First-principles data

crystal	symmetry	case	functional	remark	result
amorphous Si2N2O	-	reaction Si-O + HF → Si-F + H-O of one molecule with one Si-O bond, at one 1.64 Å bond picked as typical, with the attacked Si bonded to 1 O and 3 N, and the leaving O to 2 Si at an angle of 122° to the bond, with the molecule beside it, before it reacts	r²SCAN+rVV10	a learned potential made the glass	partial charge of the attacked silicon from Bader analysis 3.11 e; leaving O Bader charge -1.64 e; Bader charge of the fluorine from the molecule -0.80 e; Bader charge on the transferred H atom 0.69 e
two-atom system of uncharged Rb and Tl in free space	-	lowest-lying state found, measured from the free-atom dissociation limit	scalar-relativistic CCSD(T)	not checked against measurements	interaction energy ΔE_int at 0.45 Å 4964.6 eV; interaction energy ΔE_int at 0.5 Å 3534.5 eV; interaction energy ΔE_int at 0.6 Å 1922.9 eV; interaction energy ΔE_int at 0.7 Å 1131.4 eV; interaction energy ΔE_int at 0.8 Å 689.7 eV; interaction energy ΔE_int at 0.9 Å 427.1 eV
the gas-phase dissociation SnMe3(OiPr) → SnMe3 + OiPr	-	-	r²SCAN-D4//ωB97X-D3(BJ)	not checked against measurements	bond dissociation energy (BDE) at 0 K 3.34 eV
OH-terminated α-cristobalite SiO₂(101), 4.9 single SiOH/nm²	-	reaction Hf-O-H* + SiCl4 → Hf-O-SiCl3* + HCl (next cycle's ligand exchange; following O-H* + HfCl4 → O-HfCl3* + HCl and then O-HfCl3* + H2O → O-HfCl2(OH)* + HCl and then O-HfCl2(OH)* + H2O → O-HfCl(OH)2* + HCl and then O-HfCl(OH)2* + H2O → O-Hf(OH)3* + HCl; the grafted Hf is bonded to one O and one OH of the surface), in-plane supercell area 1.63 nm²	r²SCAN+rVV10	-	zero-point correction to the activation barrier (from an intermediate) -0.12 eV; zero-point energy correction to the transition-state energy relative to the separated reactants 0.03 eV; ZPE(adsorbed state before reaction) − ZPE(separated reactants) 0.06 eV; zero-point vibrational energy (ZPVE) correction to the reaction energy between separated reactants and separated products -0.10 eV
TS2 for Si–Sn bond cleavage in SiH₂(OH)-SnH₃ (SiGeSn cluster model) by aqueous HF₂⁻	-	3 further explicit waters, etchant at 1 mol/L, direct path with no adduct; at this point: Si-F forms and H transfer	B3LYP-D4/C-PCM	-	Si–Sn(leaving group) distance 4.945 angstrom; modulus of the imaginary frequency ωi 197 1/cm; r(Si–F, forming) 2.222 angstrom; bond angle between the attacking and departing groups 85 degrees
OH-terminated amorphous Al₂O₃ (7.2 OH nm⁻²)	-	HfCl4 adsorbed on a full inhibitor layer of ethanol (bound by EtOH + OH* → C2H5O* + H2O; 5.4 per nm²), less one molecule per cell,, in-plane cell area 1.11 nm²	transition-state theory on r²SCAN+rVV10	not checked against measurements; one patch of a glass that a learned potential made; the slab has a lower form; with estimated vibrations	activation energy of non-dissociative desorption at 250 °C (Arrhenius) 1.48 eV; log10 of the prefactor of molecular desorption in s⁻¹ at 250 °C 17.7; log10 of the molecular desorption rate constant in s⁻¹ at 150 °C 0.0; log10 of the molecular desorption rate constant in s⁻¹ at 250 °C 3.4; log10 of the molecular desorption rate constant in s⁻¹ at 350 °C 5.7
hydroxylated monoclinic HfO2(-111), with 2.3 terminal OH and 2.3 bridging OH per nm²	-	aniline adsorbed, 1.31 nm² cell, gas at 10 Pa	transition-state theory on r²SCAN+rVV10	not checked against measurements	log₁₀ of the equilibrium fractional surface coverage of the undissociated molecule at 250 °C, reactions excluded 0.0
gas-phase reaction HfH2 → HfH + H	-	-	PBE0-D3(BJ)	-	Hf-H bond length to the leaving ligand in the reactant 1.829 angstrom; summed Wiberg-Mayer bond order to the departing ligand 0.87; relaxed force constant of the dissociating bond 167 N/m; net charge on the dissociating ligand in the undissociated reactant from Bader analysis -0.57 e; bond snapping energy (electronic, unrelaxed fragments) 308 kJ mol⁻¹
Co(PF₂)(PF₃)₂* dissociation into Co(PF₃)₂* and PF₂* on the Al/Co-terminated CoAl(110) surface	-	-	harmonic transition-state theory on r²SCAN+rVV10//rev-vdW-DF2	the same calculation in rev-vdW-DF2 missed its lab check on barriers; the program warned about an electronic state; the energy of spin polarization is rev-vdW-DF2's; no saddle, as the path falls straight to the products; the slab's lower magnetic state isn't used	base-10 logarithm of the forward reaction rate constant in s⁻¹ at 200 °C 6.4; base-10 logarithm of the forward reaction rate constant in s⁻¹ at 300 °C 7.4; base-10 logarithm of the forward reaction rate constant in s⁻¹ at 400 °C 8.2
initially bare bixbyite In2O3(111), after adsorbing 0.6 HBr per nm²	-	reaction HBr(g) → HBr(surface, split or whole), 1.78 nm² cell	r²SCAN+rVV10	not checked against measurements	average reaction energy from zero to this coverage -3.05 eV
HCOO adsorbed on Cl-precovered Rh(111) with 6.0 Cl atoms per nm²	-	slab cell with a surface area of 1.01 nm²	rev-vdW-DF2	-	d(O_ads–Rh_surf), shortest 2.08 angstrom; r_max(O–C), adsorbate-internal bonds 1.27 angstrom; intramolecular C–H bond length of the adsorbed species 1.11 angstrom
anatase O₂Ti	I4₁/amd	Sn replacing Ti, charge +1, spin 1/2, about C2v symmetry, nucleus: Sn with 6 O at 2.00 to 2.19 Å, part of the defect, 2.19 Å from the atom with the most spin	HSE06	the isotropic part lacks core polarization	smallest-magnitude ¹¹⁹Sn A-tensor principal component 119 MHz; ¹¹⁹Sn hyperfine A-tensor eigenvalue with the second-largest absolute value 121 MHz; A(¹¹⁹Sn) principal value (largest in magnitude) 135 MHz
gaseous Ti(SiH3)4	-	name: tetrakis(silyl)titanium	binary-encounter-Bethe (BEB) theory on Hartree-Fock orbitals with an ωB97M-V threshold	not checked against measurements; Hartree-Fock's electronic state may differ from DFT's	total ionization cross section at an incident electron energy of 10 eV 0.644 Å²; total ionization cross section at an incident electron energy of 12 eV 1.84 Å²; total ionization cross section at an incident electron energy of 15 eV 5.01 Å²; total ionization cross section at an incident electron energy of 20 eV 10.7 Å²; total ionization cross section at an incident electron energy of 30 eV 18.0 Å²; total ionization cross section at an incident electron energy of 50 eV 22.2 Å²
4H-CSi	-	Cu replacing Si, 4H polytype, charge 0, spin 3/2, on the hexagonal site of Si, about C3v symmetry, nucleus: Cu with 4 C at 2.01 to 2.02 Å, part of the defect and with the most spin	r²SCAN on HSE06 geometries	transition-metal guests' couplings missed their lab check; much of the isotropic part may be the PAW potential's error; the orbital term is left out, and may be large	⁶³Cu isotropic hyperfine constant -134 MHz
Ti-doped polar orthorhombic Hf₀.₅Zr₀.₅O₂ (Pca2₁) with Ti on 6.25% of cation sites	-	epitaxial constraint: polar phase (111), biaxial strain -2%, orientation of lowest energy for this phase, 1 SQS, Hf₁₅Zr₁₅Ti₂O₆₄	r2SCAN	not checked against measurements	energy relative to the polar orthorhombic Pca2_1 film -0.3 meV per formula unit
aqueous-phase scission of the tin–oxygen bond in Sn(OH)₃-OSn(OH)₃ (a molecular model for SnO₂) by HF	-	no further explicit waters, etchant at 1 mol/L, a path on which the metal first binds the new group	ωB97M-V/SMD//B3LYP-D4	this method missed its lab check; includes the metal's uptake of water; the metal may hold too few waters; forms with a further bridge, which can be much lower, were left out	electronic energy of the post-reactive complex measured from the reactants at infinite separation -57.2 kJ mol⁻¹
diamond (100) surface, initially bare with (2×1) symmetric dimers, with 15.8 × 10¹⁴ F atoms/cm² adsorbed	-	removal of one surface atom as CF2(g), 1.01 nm² slab cell	HSE06//r²SCAN+rVV10	not checked against measurements; an upper bound; r2SCAN+rVV10's magnetism here may be an artefact	E_rem, lowest value among the sites found, any ligands sourced from the surface 7.60 eV
bare CoSi2(111), ending in a Si-Co-Si trilayer	-	C atom (bonded to 3 H and Si; one of 2 alike) of intact adsorbed SiMe2(NMe2)2, coverage 0.91 per nm²	r²SCAN ΔSCF on r²SCAN+rVV10 geometries	not checked against measurements; the hole is probably overscreened in this small cell	C 1s XPS chemical shift vs. C bonded to 3 H and Si in BDMADMS vapor with the adsorbate-free surface's work function added 0.64 eV; final-state (screening) part of the C 1s shift (relative to C bonded to 3 H and Si in gaseous SiMe2(NMe2)2, after adding the adsorbate-free surface's work function) -1.84 eV
two-atom system of uncharged Cl and Cd in free space	-	projectile: Cd, target: Cl at rest, energy: lab frame, scattering: classical, potential: repulsive part, state: lowest found	scalar-relativistic r²SCAN	not checked against measurements	nuclear stopping cross-section Sn(E) at E = 417 eV 611 eV Å²; nuclear stopping cross-section Sn(E) at E = 1251 eV 1110 eV Å²; nuclear stopping cross-section Sn(E) at E = 4171 eV 1990 eV Å²
F⁻-induced Hf–O bond scission in the HfO₂ model cluster Hf(OH)₃-OHf(OH)₃ in water	-	1 further explicit water, etchant at 1 mol/L, a path on which the metal first binds the new group	ωB97M-V/SMD//B3LYP-D4	this method missed its lab check; includes the metal's uptake of water; the metal may hold too few waters; with so few waters the separated reactants lie too high, so the etchant seems too reactive; forms with a further bridge, which can be much lower, were left out	reactant complex (RC) electronic energy relative to infinitely separated reactants -99.5 kJ mol⁻¹; electronic energy of TS1 (Hf–F bond formation) relative to the isolated reactants -84.3 kJ mol⁻¹; Eel(INT1, bond intact, new non-water group on the metal) − Eel(separated reactants) -164.2 kJ mol⁻¹; relative electronic energy of TS2 (H transfer, separated reactants as zero) -95.2 kJ mol⁻¹; electronic energy of IM2 (uncleaved, with a new non-water group attached to the metal) relative to the sum of the isolated reactant energies -170.0 kJ mol⁻¹; electronic energy of the third transition state (Hf–O bond breaking) with respect to the separated reactants -107.5 kJ mol⁻¹
AlAu	P2₁/m	antisite Au on the Al sublattice, 2-fold Wyckoff position on a mirror plane (site symmetry m), lowest form of this kind found, cell angle β of 92°	PBEsol + dilute-defect thermodynamics	not checked against measurements	effective formation energy at 300 °C in the stoichiometric crystal 0.96 eV; effective formation energy at 300 °C with 0.2 at.% excess Al 1.93 eV; effective formation energy at 300 °C with 0.2 at.% excess Au -0.01 eV
dissociative ionization of gaseous ClNO into NCl + O⁺ + 2 e⁻ by electron impact	-	-	PBE0-D3(BJ)//ωB97X-D3(BJ)	not checked against measurements	0 K thermochemical limit for the reaction 19.01 eV
gas-phase ion-pair formation e⁻ + NtBu → (CH3)2CN⁺ (rearranged) + CH3⁻ + e⁻	-	parent molecule: tert-butylnitrene	r²SCAN-D4//ωB97X-D3(BJ)	not checked against measurements	0 K thermochemical limit for the reaction 7.12 eV
inward migration of O at the RuAl(100) surface with Al termination	-	1.4 O atoms/nm², from the lowest-energy site within 2.15 Å below the surface to the lowest-energy site at a depth of 2.15–4.3 Å	BEEF-vdW on rescaled rev-vdW-DF2 geometries	not checked against measurements	Ea (overall, without ZPE) 0.95 eV
Ruddlesden-Popper phase Ba₂TiO₄	-	(001) film at 0% biaxial strain, space group Fmm2, the ideal Ruddlesden-Popper cell's axes a ≤ b	r²SCAN+rVV10	not checked against measurements; from finite fields, so perhaps 2-3% low	clamped-ion permittivity ε∞,a 4.75; bb component of the electronic dielectric tensor 4.75; ε∞ along c 4.62
F/Cu(110) with 22.3 F atoms nm⁻² adsorbed on the originally clean surface	-	0.72 nm² slab cell	RPBE//r²SCAN+rVV10	a rebuilt layer, which a real surface needn't reach; r2SCAN+rVV10 missed its lab check on level shifts	work function 6.18 eV; ΔWF vs. unmodified surface 1.89 eV
gas-phase dissociative electron attachment e⁻ + triazole → C2H2N3 (SMILES C1=NC=N[N]1) + H⁻	-	parent molecule: 1,2,4-triazole	r²SCAN-D4//ωB97X-D3(BJ)	not checked against measurements	0 K thermochemical limit for the reaction 3.87 eV
substitutional Si on Al sites at the Al₃Sc(111)/TiN(111) interface (N-terminated TiN)	-	0.87 nm² of interface per solute atom, surface cell ratio 1:4, relative rotation 0°, residual TiN strain -3.4% / -3.4%	PBEsol	the same calculation in r2SCAN missed its lab check; an idealized interface, with no sites tried inside the TiN; the conductor would break within itself first	change in ideal work of separation per segregant atom, Rice-Wang thermodynamic model, segregant on the Al₃Sc fracture surface (negative if embrittling) -0.34 eV
alpha-GeSe	Pnma	F replacing Se	r²SCAN+rVV10	-	net atomic charge of F from Bader analysis, defect charge state +1 -0.77 e; net atomic charge of F from Bader analysis, defect charge state -1 -0.79 e
the aqueous cleavage of the Si-O bond of SiF2-O in the ring SiF2O(SiH2O) (a cluster model of strained SiO2) by HF2⁻	-	3 further explicit waters, etchant at 1 mol/L, associative path	ωB97M-V/SMD//B3LYP-D4	this method missed its lab check	gas-phase ΔEel part of the activation Gibbs energy at 25 °C 103.0 kJ mol⁻¹; contribution of implicit solvation to the free energy of activation at 25 °C -69.4 kJ mol⁻¹; zero-point correction to the Gibbs free energy barrier at 25 °C -3.2 kJ mol⁻¹; thermal enthalpy term in the activation free energy at 25 °C -3.5 kJ mol⁻¹; −TΔS‡ at 25 °C 8.4 kJ mol⁻¹
dissociative ionization of gas-phase CClBr₂I by electron impact to give CClBrI⁺ + Br + 2e⁻	-	-	CCSD(T)//ωB97X-D3(BJ)	-	0 K thermochemical limit for the reaction 9.97 eV
AlP	F-43m	Fe substituting for Al at an intrinsic stacking fault (ISF) on (111), charge state 0	PBEsol on r²SCAN geometries	not checked against measurements	ΔE_seg (site adjacent to the fault plane, nearest position, negative = segregation favored) 0.011 eV; ΔE_seg (most favorable site near the fault, negative = segregation favored) -0.012 eV